Computed values

HSE06 run on diamond cubic Si (space group Fd-3m), W on Si's site, charge -1, 1 unpaired electron (remark: from a small supercell, whose images affect the defect strongly; the force constants are rough) finished: W self-force constant along the softest principal axis = 17.6 eV/Å², middle eigenvalue of the on-site force-constant matrix of W = 19.8 eV/Å², W self-force constant along the stiffest principal axis = 19.8 eV/Å²